Computed values

## monoclinic Pd₃Cu₂Au₄ (C2/m)
r²SCAN results
D(EF) with spin-orbit interaction: 0.34 per eV per atom

## orthorhombic Y₃Au₂Zn₂Si₄ (Immm)
r²SCAN results
D(EF) with spin-orbit interaction: 0.32 per eV per atom

## cubic RuPtCuSi (F4̄3m)
r²SCAN results
D(EF) with spin-orbit interaction: 0.33 per eV per atom
atomization energy per atom with SOC: 5.31 eV atom⁻¹

## Ti5Fe4Sb4 (R3m)
r²SCAN results
D(EF) with spin-orbit interaction: 0.39 per eV per atom